DFT results

HSE06 gives the Zn$_\text{In}$–N$_\text{O}$ center in bixbyite In$_2$O$_3$ (charge +2, spin 1, on the In site with 6 O at a mean 2.19 Å, about C1 symmetry, nucleus: In with 5 O at 2.10 to 2.17 Å, 2.64 Å from the atom with the most spin) (remark: the isotropic part lacks core polarization) a ¹¹⁵In isotropic hyperfine constant of -8.67 MHz and a b(¹¹⁵In) (A∥ = a + 2b) of 5.09 MHz.